Calculations on Ru<sub>48</sub>Si<sub>12</sub>O<sub>40</sub> (amorphous) (generated by melt quenching) with DFT (PBEsol) (remark: its elements have begun to separate, so it may depend on the cell's size; not fully relaxed; a learned potential made the glass) yield a minimum Si–Si interatomic distance of 2.75 Å, a d<sub>min</sub>(Si–O) of 1.59 Å, a d<sub>min</sub>(Si–Ru) of 2.31 Å, a minimum O–O interatomic distance of 2.34 Å, a d<sub>min</sub>(O–Ru) of 1.80 Å and a minimum Ru–Ru interatomic distance of 2.27 Å.
Calculations on Ru<sub>48</sub>Si<sub>12</sub>N<sub>40</sub> (amorphous) (generated by melt quenching) with DFT (PBEsol) (remark: some light atoms bonded to each other; not fully relaxed; a learned potential made the glass) yield a minimum Si–Si interatomic distance of 2.52 Å, a d<sub>min</sub>(Si–N) of 1.63 Å, a d<sub>min</sub>(Si–Ru) of 2.25 Å, a minimum N–N interatomic distance of 1.11 Å, a d<sub>min</sub>(N–Ru) of 1.80 Å and a minimum Ru–Ru interatomic distance of 2.34 Å.